First-principles data

- diffusion of the Ti vacancy along the (101) twin boundary in C54 TiSi2, with a the shortest axis and c the longest: RPBE (remark: not checked against measurements) segregation energy relative to the same defect in bulk TiSi2 (negative = favourable) -0.55 eV
- diffusion of the Si self-interstitial along the coincidence interface of C54 TiSi2(001) with bcc Ta(110), matched at 6:15 surface cells, rotated by 10.7°, Ta strained by 1.6% and 0.2%, with a the shortest axis and c the longest: r2SCAN (remark: this method missed its lab check; an idealized interface; metastable, as the host can rebuild around the defect) segregation energy relative to the same defect in bulk TiSi2 (negative = favourable) -1.77 eV